Simulation summary

With r2SCAN, we obtain for WMoOsB(023) surface (Cmc2_1) a surface energy σ of 3.29 J m⁻².
Calculations on ZrZn4(110) surface (Fm-3m) with r2SCAN yield a surface energy σ of 1.50 J m⁻².
With r2SCAN, we obtain for GeAs(20-1) surface (C2/m) a surface energy σ of 0.05 J m⁻².
With r2SCAN, we obtain for Zr5Ge3(100) surface (I4/mcm) a surface energy σ of 1.87 J m⁻².
Calculations on Ti4CoBe3(11-20) surface (R-3m) with r2SCAN yield a surface energy σ of 2.32 J m⁻².
Calculations on NiRh2Bi6(110) surface (Pnnm) (no spin) with r2SCAN yield a surface energy σ of 0.76 J m⁻².
With r2SCAN, we obtain for TiFeSb(001) surface (P4_2/mmc) a surface energy σ of 1.38 J m⁻².
Calculations on Co5Ga4As2(0001) surface (R-3m) with r2SCAN yield a surface energy σ of 0.06 J m⁻².